DFT results

We ran ωB97X-D3(BJ) on gaseous SnFCl2⁺ (singlet, cation of: dichlorofluorotin) and found that its Sn–F distance is 1.854 Å, its central atom–ligand distance d(Sn–Cl) is 2.205 Å, its Cl–Sn–Cl angle is 128 deg and its Cl–Sn–F angle is 116 deg.
We ran ωB97X-D3(BJ) on gaseous SnF2Cl2 (name: dichlorodifluorotin) and found that its central atom–ligand distance d(Sn–F) is 1.889 Å, its central atom–ligand distance d(Sn–Cl) is 2.261 Å, its Cl–Sn–Cl angle is 114 deg, its Cl–Sn–F angle is 109 deg and its F–Sn–F angle is 106 deg.
We ran PBE0-D3(BJ) on gaseous SnF3 and found that its Sn-L bond length (L bound through F) is 1.909 Å, its IAO atomic charge at the Sn center is 1.69 e and its Bader partial charge on the Sn centre is 2.07 e.
We ran ωB97X-D3(BJ) on gaseous SnF2(OH)2⁻ (doublet, anion of: difluorodihydroxotin) and found that its central atom–ligand distance d(Sn–F) is 2.042 Å, its central atom–ligand distance d(Sn–O) is 1.999 Å, its F–Sn–F angle is 172 deg, its smallest F–Sn–O valence angle is 90 deg, its largest ∠F–Sn–O is 94 deg and its O–Sn–O angle is 108 deg.